First-principles data

- wolfram (W) [Im-3m], W-site Y at the energy barrier top for 1/2[11-1] shear on (112): r²SCAN (remark: not checked against measurements) segregation energy (on the site nearest the fault plane, negative if bound) -1.072 eV